{"formula": "tetragonal MgPd7As2Te2", "sg": "I4/mmm", "xc": "r2SCAN meta-GGA", "perceptual lightness L*": 86, "a* coordinate in CIELAB color space": -1, "b* value": 5, "C* value in CIELAB color space": 5}
{"formula": "tetragonal Ag2BiGeTe4", "sg": "I-42m", "xc": "r2SCAN+rVV10", "Ag 4d PDOS per atom integrated over occupied states": 9.9, "occupied Ag 4d band centre relative to EF [eV]": -4.37, "Bi 6s PDOS per atom integrated over occupied states": 2.0, "occupied Bi 6s band centre relative to EF [eV]": -11.24, "Bi 6p PDOS per atom integrated over occupied states": 2.7, "occupied Bi 6p band centre relative to EF [eV]": -3.23}
{"formula": "monoclinic CdH2Se2O8", "sg": "P21/c", "xc": "r2SCAN meta-GGA", "average Bader charge of Cd [e]": 1.49, "average Bader charge of H [e]": 0.66, "average Bader charge of Se [e]": 2.99, "average Bader charge of O [e]": -1.10}
{"formula": "monoclinic PtIrS4", "sg": "C2/m", "xc": "r2SCAN+rVV10", "elastic tensor component C46 [GPa]": -13.9}